Simulation summary

intermetallic Ba₄Sr₃Ca₄ (C2/m) by r²SCAN => log moment slope with log volume 0.33, hydrostatic bulk modulus 11.3 GPa
intermetallic TiPd (P4/mmm) by r²SCAN => log moment slope with log volume 1.05, hydrostatic bulk modulus 164 GPa
Ba4InGa (P4/mmm) by r2SCAN+rVV10 => log moment slope with log volume 2.20, hydrostatic bulk modulus 14.6 GPa
Y8Mg2In (C2/m) by r²SCAN => log moment slope with log volume 4.01, hydrostatic bulk modulus 44.0 GPa
Mn6NiRh (P4/mmm) by r²SCAN => log moment slope with log volume 0.68, hydrostatic bulk modulus 115 GPa
intermetallic Y₃Ag₂ (I4/mmm) by r²SCAN => log moment slope with log volume -0.35, hydrostatic bulk modulus 61.3 GPa
intermetallic Ca₅Al (C2/m) by r²SCAN => log moment slope with log volume -2.38, hydrostatic bulk modulus 19.9 GPa
intermetallic WCr₂Rh₉ (R3m) by r²SCAN => log moment slope with log volume 1.56, hydrostatic bulk modulus 256 GPa